First-principles data

HSE06 gives a C–Ga defect pair (CO–GaSi) in alpha-quartz SiO2 (P3_221) (charge 0, spin 1/2, about C1 symmetry, nucleus: Ga with 2 O at 1.75 to 1.77 Å and 1 C at 1.89 Å, part of the defect, 1.89 Å from the atom with the most spin) (remark: the isotropic part lacks core polarization) a principal value of A(⁶⁹Ga) closest to zero of -235 MHz, a middle principal value of A(⁶⁹Ga) by magnitude of -247 MHz and a ⁶⁹Ga principal hyperfine coupling constant (largest in magnitude) of -258 MHz. optB88-vdW//rev-vdW-DF2 predicts that scission of surface-bound CHCCHCHCC into surface-bound CCHCHCC and CH on Ru(10-11) (remark: the same calculation in rev-vdW-DF2 missed its lab check) has an Ea from the adsorbed reactant of 1.03 eV. rev-vdW-DF2//r²SCAN+rVV10 predicts that the reaction OH(surface) + 1/2 Br2(g) → Br(surface) + 1/2 O2(g) + 1/2 H2(g) on hydroxylated m-HfO2(001) [7.6 bridging OH nm⁻², 0.9 OH nm⁻² → Br] (A = 1.05 nm² per surface cell) (remark: not checked against measurements) has an average reaction energy from zero to this coverage of 1.93 eV. r²SCAN ΔSCF on r²SCAN+rVV10 geometries gives an Al atom (in C4H10Al; bonded to 2 C, and to Si of the surface) of the adsorbed product of the step Si-H* + AlEt3 → Si-AlEt2* + C2H6 on silicon (100) surface in the 2×1 reconstruction with one hydrogen atom bonded to each dimer atom (θ = 0.85 nm⁻²) (remark: not checked against measurements; the product may have lower forms) a shift in Al 2p3/2 binding energy from that of Al bonded to 3 C in triethylaluminium vapour of -1.05 eV, an initial-state part of the Al 2p3/2 shift (relative to Al bonded to 3 C in gaseous AlEt3) of 1.02 eV and a final-state (screening) part of the Al 2p3/2 shift (relative to Al bonded to 3 C in gaseous AlEt3) of -2.07 eV. r²SCAN+rVV10 predicts that the reaction O-H* + Mo(NtBu)2(NMe2)2 → O-Mo(NtBu)2(NMe2)* + HNMe2 (Mo(NtBu)2(NMe2)2 = bis(tert-butylimido)bis(dimethylamido)molybdenum) at a full inhibitor layer of bis(dimethylamino)dimethylsilane (bound by SiMe2(NMe2)2 + H* → SiC4H12N* + C2H7N; 1.8 per nm²), less one molecule per cell, on amorphous Al2O3 with 7.2 OH per nm² (1.11 nm² cell) (remark: not checked against measurements; one patch of a glass that a learned potential made; the slab has a lower form; the top may be a constrained point on the way into the layer) has a transition-state energy relative to the separated reactants of -0.61 eV and a TS energy on the inhibited surface relative to that on the uninhibited surface, each at its best site of 0.57 eV. r²SCAN gives oxygen interstitial (O_i) in amorphous In2O3 (at a site where it rests at charge 0 as a peroxide ion, with O bonded to In at 2.24 Å, In at 2.37 Å, In at 2.47 Å, and O bonded to In at 2.28 Å, In at 2.29 Å, In at 2.31 Å) (remark: a learned potential made the glass; not checked against measurements, and a related check on crystals missed; a single hole may be bound too weakly; one site in one model) a (0/-) acceptor level below the conduction band of 0.18 eV, a (-/2-) double acceptor level below the conduction band of 0.45 eV, a (0/-) acceptor level above the valence band of 1.00 eV and a (-/2-) double acceptor level above the valence band of 0.73 eV. rev-vdW-DF2 gives CH3CH(CH2)CH3 group transfer from adsorbed Al(CH3CH(CH2)CH3)Cl2 to the Al-terminated Al3Ta(110) surface leaving adsorbed AlCl2 (remark: this method puts whole depositions too far uphill) an energy change of the surface reaction, each species adsorbed on its own of 0.63 eV. r²SCAN + Boltzmann transport with electron-phonon scattering predicts that L10 TiGa (P4/mmm) (remark: this method missed its lab check) has an electrical resistivity due to phonon scattering at 295 K, current along a of 11.8 μΩ·cm, a phonon-limited electrical resistivity along c at 295 K of 26.4 μΩ·cm, a phonon-limited electrical resistivity at 295 K from the direction-averaged conductivity of 14.4 μΩ·cm and an EMFP at 295 K (ρλ product / phonon-limited resistivity) of 6.61 nm.